Calculated properties

Q: What does r²SCAN give for an In2Te(01-11) slab (P-3m1)?
A: The E_vac − EF is 3.7 eV.

Q: What does r²SCAN give for the (211) surface of Ni8Si (I4/mmm)?
A: The E_vac − EF is 4.4 eV.

Task: estimate the r2SCAN+rVV10 result for a HfAsTe(010) slab (Immm).
Answer: E_vac − EF 4.9 eV

Q: What does r²SCAN give for the (110) surface of NaHg7 (Fm-3m)?
A: The E_vac − EF is 3.8 eV.

Task: estimate the r²SCAN result for the (111) surface of DyGa3 (Pm-3m).
Answer: E_vac − EF 4.0 eV

Task: estimate the r²SCAN result for a Cr3Si-type Mo3Al(211) slab.
Answer: E_vac − EF 4.3 eV

Q: What does r²SCAN give for the (211) surface of AuSi (Pnma)?
A: The E_vac − EF is 4.8 eV.

Q: What does DFT-LDA give for a (130) slab of ScGe2 (scandium digermanide) (Cmcm)?
A: The E_vac − EF is 4.3 eV.

Q: What does r²SCAN give for a Sc5SiSe5(010) slab (C2/m)?
A: The E_vac − EF is 3.9 eV.

Q: What does r²SCAN give for an ordered FeGe0.5Si0.5(103) slab (P4/mmm) (non-spin-polarized)?
A: The E_vac − EF is 4.8 eV.

Task: estimate the r²SCAN result for the (001) surface of TmCoGe2 (Cmcm) (no spin).
Answer: E_vac − EF 4.3 eV

Task: estimate the r²SCAN result for a Mg2Ni3Zn(11-20) slab (P63/mmc) (non-spin-polarized).
Answer: E_vac − EF 4.0 eV

Q: What does r²SCAN give for a Zr2CSb(10-12) slab (P63/mmc)?
A: The E_vac − EF is 3.4 eV.

Q: What does r²SCAN give for the (021) surface of Fe6Ga5 (C2/m)?
A: The E_vac − EF is 4.5 eV.

Q: What does r²SCAN give for a TcCo2In4(102) slab (P4/mmm)?
A: The E_vac − EF is 4.2 eV.

Task: estimate the GGA-PBEsol result for a UMn(331) slab (Fd-3m).
Answer: E_vac − EF 4.0 eV

Q: What does r²SCAN give for the (100) surface of Hf3Zr2Si4 (P21/c)?
A: The E_vac − EF is 4.9 eV.

Task: estimate the r2SCAN+rVV10 result for the (105) surface of BiIn2Te3 (Immm).
Answer: E_vac − EF 4.4 eV

Task: estimate the r²SCAN result for a HfZnAl2(021) slab (Cmcm).
Answer: E_vac − EF 4.2 eV

Q: What does r2SCAN+rVV10 give for a ScPt2In2(101) slab (Pmmn)?
A: The E_vac − EF is 4.3 eV.

Q: What does r²SCAN give for a MnCo3Ge2(10-12) slab (P-3m1)?
A: The E_vac − EF is 4.6 eV.

Task: estimate the r²SCAN result for a V6RhCu(221) slab (Pm-3).
Answer: E_vac − EF 4.0 eV

Q: What does r²SCAN give for the (112) surface of SmCuSb2 (P4/nmm)?
A: The E_vac − EF is 4.4 eV.

Task: estimate the r²SCAN result for a Pu3Al(211) slab (Pm-3m).
Answer: E_vac − EF 3.0 eV